- zinc blende Ge0.5Si0.5, point defect N(Ge), ordered host, q = 0, spin moment 1 μB per defect, N relaxes away from the lattice site, n_def = 1 × 10²⁰ cm⁻³: PBEsol (partly with r2SCAN force constants) + T-matrix and Boltzmann transport (remark: the same calculation in r2SCAN missed its lab check; leaves out scattering by the defect's spin or reorientation; from a small supercell, whose images affect the defect strongly; the real, disordered material conducts heat much less well) relative lowering of the 300 K lattice thermal conductivity 64 %, 1/κ_defective − 1/κ_pristine at 300 K 17 m K/kW
- bare Mo(110), surface Mo atom (bonded to 10 Mo, and to N of the adsorbate; 0.1 Å above the adsorbate-free surface's top heavy atom) beside intact adsorbed NF3, coverage 0.89 per nm²: r2SCAN on r2SCAN+rVV10 geometries (remark: at best metastable, as a reacted form is lower) Bader atomic charge q(Mo) in the electronic ground state 0.09 e, Bader charge on Mo in the core-hole state, including the charge of the hole -0.34 e
- TiCl4 on GaAs(100)(2×2) terminated by As dimers carrying one H per dimer, associative (non-dissociative) adsorption at 0.78 nm⁻²: r2SCAN+rVV10 energy cost of deforming the surface to its adsorbed geometry 0.19 eV, energy cost of distorting the adsorbate from its free geometry to its adsorbed geometry 1.01 eV, interaction energy between the distorted adsorbate and distorted surface -1.93 eV, nonlocal dispersion contribution to the adsorption energy -0.45 eV, zero-point energy change upon adsorption (ΔZPE) 0.01 eV, highest adsorbate harmonic frequency 469 1/cm
- bare Si(100), with buckled dimers (p(2×2)), reaction PH2(tBu) → PH2* + tBu* (PH2(tBu) = (tert-butyl)phosphine), 1.18 nm² cell: optB88-vdW//r2SCAN+rVV10 (remark: r2SCAN+rVV10 missed its lab check on barriers; a higher saddle may lie on the way; a lower path may exist) transition-state energy relative to the adsorbed state 1.45 eV, TS energy relative to separated reactants -0.24 eV
- ScRu3C (scandium ruthenium carbide) in #221, crystal structure from r2SCAN: HSE06 + Boltzmann transport with a constant relaxation time (remark: the same calculation in r2SCAN missed its lab check on Hall coefficients for a constant mean free path) weak-field ordinary Hall coefficient at 295 K 2.36 ×10⁻¹⁰ m³/C
- ordered Hf0.5Zr0.5O2 in #7, C(O)-V(O), polar orthorhombic phase, Hf and Zr in alternate (001) planes, charge +3, spin 1/2, on the O site with 1 Hf and 2 Zr at a mean 2.11 Å and the O site with 2 Hf and 1 Zr at a mean 2.11 Å, about C1 symmetry, nucleus: O with 2 Hf at 2.08 to 2.22 Å and 2 Zr at 2.14 to 2.25 Å, 4.23 Å from the atom with the most spin: HSE06 hybrid DFT p-orbital spin population in the atom's PAW sphere 0.016 electrons
- decomposition of surface-bound CH2CH(CH2)O to surface-bound CH2CHCH2 and oxygen adatom on Ir(111): r2SCAN+rVV10//rev-vdW-DF2 (remark: the same calculation in rev-vdW-DF2 missed its lab check) forward activation barrier from the adsorbed reactant 1.13 eV
- Mo2N in I41/amd, Si migration by the vacancy mechanism, on Mo's site, paired with a vacancy of Mo: r2SCAN meta-GGA (remark: not checked against measurements; the host's order may not be its lowest; the perfect host can distort, which makes this less sure; activation energies built on it missed their lab check) 3D migration barrier 2.29 eV, energy of the highest solute–vacancy exchange transition state above the lowest-energy solute–vacancy pair 2.29 eV